Computed values

At the LAK on r²SCAN geometries level, an O atom (bonded to 1 In and 2 Ga; 3.17 Å from the defect) at interstitial H (charge +1; as a hydroxyl; nearest metals Ga at 2.5 Å, Ga at 2.7 Å, In at 2.8 Å, Ga at 3.3 Å and Ga at 3.9 Å) in amorphous InGaZnO4 of low density (4.75 g/cm³) (remark: such values missed their lab check; a learned potential made the glass; includes a lasting rearrangement of the glass) shows a ¹⁷O quadrupole coupling constant (C_Q) of 5.27 MHz.
At the rev-vdW-DF2 level, C2H4 adsorbed on Si-terminated ZrSi2(021) (axes c < a < b) shows a nearest-neighbour C_ads–Si_surf distance of 1.99 Å, a d_max(C-H) within the adsorbate of 1.12 Å and a C–C bond length in the adsorbate of 1.57 Å.
According to r²SCAN on r²SCAN+rVV10 geometries, S-site-doped 2H-WS₂ (P63/mmc) with an atomic ratio P/(S + P) of 1% (3.7×10²⁰ cm⁻³) (bulk layered solid, periodic dopant array in the neutral charge state, lattice constrained to that of the undoped solid (r2SCAN+rVV10)) (remark: not checked against measurements) has a change in the Fermi level's distance below the VBM on including SOC (rigid bands of the undoped host holding as many holes) of -0.001 eV.
At the DFT (r2SCAN) level, an O atom (bonded to 1 In and 2 Ga; 2.63 Å from the defect) at an O vacancy (charge 0; the missing O was bonded to 1 In and 2 Ga; nearest metals Ga at 1.5 Å, Ga at 1.6 Å, In at 2.7 Å, Zn at 3.3 Å and In at 3.5 Å) in amorphous In-Ga-Zn oxide (In:Ga:Zn = 1:3:2) (remark: not checked against measurements; a learned potential made the glass; with the core hole its sign may differ) shows an O 1s BE shift (initial state only) vs. mean O BE of the defect-free film of -0.13 eV and a defect-induced initial-state shift in the O 1s binding energy of the same atom of -0.03 eV.
At the RPBE on r²SCAN geometries level, In on Si's site at the stacking fault on (001) in orthorhombic TiSi₂ (titanium disilicide) [#70] (1/4[110] shift, indexed in the cell with c > a > b) (remark: not checked against measurements) shows an E_seg at the site nearest the fault plane, negative for binding of -0.088 eV.
At the transition-state theory on rev-vdW-DF2//r²SCAN+rVV10 level, bis(ethylcyclopentadienyl)ruthenium adsorbed on a full inhibitor layer of HCOOH (bound by HCOOH + OH* → CHO2* + H2O; 1.4 per nm²) on methylated amorphous SiO₂ with 2.8 Si-CH₃/nm² and 1.4 OH/nm² (model of SiOCH) (1.45 nm² supercell) (remark: not checked against measurements; one patch of a glass that a learned potential made; the slab may have a lower form; with estimated vibrations) shows a log10[k_des,mol (s⁻¹)] at 150 °C of 12.3.
According to scalar-relativistic r²SCAN, an isolated pair of neutral Ar and Ti atoms (lowest electronic state found) has an excitation energy from the lowest to the next electron configuration found at 2.2 Å of 0.21 eV, an excitation energy from the lowest to the next electron configuration found at 2.4 Å of 0.17 eV, an excitation energy from the lowest to the next electron configuration found at 2.6 Å of 0.14 eV, an excitation energy from the lowest to the next electron configuration found at 2.8 Å of 0.10 eV and an excitation energy from the lowest to the next electron configuration found at 3 Å of 0.08 eV.
At the HSE06 on r²SCAN geometries level, cubic GaAs (gallium arsenide) [#216] (shear plane (110), shear direction [11̄0], remaining stresses zero) (remark: on a coarse k-mesh that may miss the band edges) shows a band gap at the r2SCAN maximum stress of 0.00 eV.
At the scalar-relativistic Hartree-Fock level, the isolated neutral Mg–Re diatomic system (most stable electronic state found within the spin-unrestricted approach) (remark: unlike r2SCAN's) shows a 2M_S at R = 2.4 Å of 7 and a 2M_S at R = 2.6 Å of 7.
According to DFT (r2SCAN), the Σ29 (423)[11-2] symmetric tilt grain boundary in fcc Ag (remark: this method missed its lab check) has a GBE of 0.535 J/m^2 and a ΔV/A of 0.34 Å.
According to DFT-PBEsol, the band of the twist of GeH2 bonded to two Ge (mixed with the wag of GeH2 bonded to two Ge; 2 modes per cell) at the reacting site before the step H* + H* → H2(g) (with both atoms from the first of two neighbouring top atoms that aren't dimerised (GeH-H and GeH-H); each site atom also has an outer H) on H:Ge(001)-2×1 (cell area 2.6 nm²) (remark: not checked against measurements) has an IR intensity per cell from the dynamic dipole normal to the surface of 0.0 km/mol.
At the TASK level, a stack of SiO2 on the polar faces of 4H-SiC (interface 1, the Si face, (0001), of 4H-SiC against SiO2) (remark: one small model of the interface; the same calculation in HSE06 missed its lab check) shows a valence band offset (VBM of 4H-SiC less that of amorphous SiO2) of 2.03 eV and a conduction band offset (CBM of amorphous SiO2 less that of 4H-SiC) of 3.51 eV.
According to PBEsol + Landauer transport, the fcc Ir(111) / C11b WSi2(110) junction (listed from the bottom up, matched at 3:1 surface cells, strained by up to 2.3%, close-packed rows parallel) (remark: the same calculation in r2SCAN missed its lab check on sharp joins of pure metals; an idealized interface; sensitive to the cell, as the crystal has few channels) has a specific resistance of 10.9 fΩ m², a ⟨R⟩ for electrons impinging from the bottom Ir lead of 96.6 %, a mean interface reflection probability for electrons from the upper WSi₂ of 52.3 % and a ballistic Landauer conductance per unit area of 0.06816 ×10¹⁵ S/m².
At the optB88-vdW//rev-vdW-DF2 level, the reaction NiCl* + H* → Ni* + HCl* on Ni(111) (remark: the same calculation in rev-vdW-DF2 missed its lab check; probably too high; only an estimate, as no saddle converged; the top lies below the separated reactants or products) shows an E_act vs. separately adsorbed reactants of 1.62 eV.
At the DFT-PBEsol level, orthorhombic intermetallic Ca₃Pd [#62] (r2SCAN-optimized geometry with lattice parameters c < a < b) shows a G/A (ballistic) across (111) of 0.258 ×10¹⁵ S/m².
At the transition-state theory on HSE06-D3(BJ)//r²SCAN+rVV10 level, the etch step *HfF5 + *O + HF(g) + H2O(g) → *HfF5-F + *O-H + H2O(g) (HF splitting its H-F bond over HfF5 and O, with H2O as the proton's relay) on amorphous HfO₂ (6.7 F nm⁻²) (at a site where one Hf atom starts bonded to F at 1.89, F at 2.06, F at 2.09, F at 2.15, F at 2.16, O at 1.96 Å, 1.19 nm² cell) (remark: not checked against measurements; a barrierless path may exist; a higher saddle may lie on the way; a lower path may exist; one patch of a glass that a learned potential made; one site of one small amorphous model; the products lie above the transition state; the saddle may be that of another motion; the surface is metastable, as it has a lower form) shows a log10 of the rate coefficient in s⁻¹ for crossing the activation barrier from the adsorbed state, 25 °C of -1.9, a log10 of the rate coefficient in s⁻¹ for crossing the activation barrier from the adsorbed state, 250 °C of 4.8 and a log10 of the rate coefficient in s⁻¹ for crossing the activation barrier from the adsorbed state, 600 °C of 8.4.
According to HSE06-D3(BJ)//r²SCAN+rVV10, the reaction SiHCl2* → SiHCl* + Cl* (decomposition of an adsorbed fragment; the group's Cl moves to a surface Si atom that is three or more bonds from its site, and its Si atom bonds to a surface Si atom that is two bonds from its site) at the two atoms of one dimer (Si-SiHCl2 and Si-H) on otherwise clean Si(001)-2×1 (2.36 nm² cell) (remark: not checked against measurements; a state with two lone dangling bonds may have a lower, spin-polarized form) has a ΔE_rxn of -0.59 eV.
According to ωB97X-D3(BJ), gaseous PCl2(OtBu)⁻ (doublet, anion of: (tert-butoxy)dichlorophosphine) has a tert-butoxo ligand spin population (Hirshfeld analysis) of 0.13.
According to r²SCAN+rVV10, (2,4-dimethylpentadienyl)(ethylcyclopentadienyl)ruthenium adsorbed on W(110), with half a layer of O in threefold hollows (2×1) (intact molecule, surface coverage 0.88 nm^-2) has an adsorption-induced deformation energy of the surface of 0.03 eV, a ΔE_def of the adsorbate of 0.14 eV, an interaction energy of the deformed adsorbate and surface of -1.30 eV and a nonlocal dispersion contribution to the adsorption energy of -0.88 eV.
At the DFT (r2SCAN) level, tetragonal (P42/nmc) Hf0.5Zr0.5O2 with Al on 18.8% of the cation sites and compensating vacancies on 4.69% of the O sites (stress-free, one quasi-random Hf13Zr13Al6O61 cell) (remark: not checked against measurements; the tetragonal cell is distorted, and is tetragonal only on average) shows a smallest pseudocubic lattice constant of 5.015 Å, a pseudocubic lattice parameter b_pc, with a_pc ≤ b_pc ≤ c_pc of 5.040 Å and a longest pseudocubic lattice parameter of 5.162 Å.
According to HSE06 ΔSCF on r²SCAN+rVV10 geometries, a surface F atom (bonded to 2 Zr; level with the surface's top heavy atom; one of 4 alike) of fluorine-terminated m-ZrO₂(001) with a bridging F density of 7.5 nm⁻² (remark: its lab check passed, but had no case like this) has a binding energy E_b of the fluorine 1s level with respect to the vacuum level on a scale anchored to one measured peak of 690.60 eV.
At the rev-vdW-DF2 level, the CH₃C(CH)O/Ru(101̄5) adsorption system shows a sum of net atomic Bader charges over the adsorbate of -0.73 e, a work function change upon adsorption at one adsorbate per 1.35 nm² of -0.35 eV and a highest-frequency harmonic mode of the adsorbate of 3043 cm-1.
According to ωB97M-V//ωB97X-D3(BJ), the Si + H dissociation channel of the isolated SiH molecule (remark: not checked against measurements) has a bond dissociation energy at 0 K of 3.10 eV.
According to harmonic transition-state theory on optB88-vdW//rev-vdW-DF2, the elementary step TiCl₄* + AlCl₃* → AlCl₄* + TiCl₃* on the Al-terminated (110) surface of γ-TiAl (remark: the same calculation in rev-vdW-DF2 missed its lab check on barriers; close to its periodic image, so may depend on the cell's size) has a log₁₀(k_1/s⁻¹), forward step, per site with θ = 1 for each adsorbed reactant, T = 200 °C of 2.5, a log₁₀(k_1/s⁻¹), forward step, per site with θ = 1 for each adsorbed reactant, T = 300 °C of 4.2, a log₁₀(k_1/s⁻¹), forward step, per site with θ = 1 for each adsorbed reactant, T = 400 °C of 5.5 and a log10 of the backward rate constant in site⁻¹ s⁻¹ at 300 °C and unit coverages of 10.2.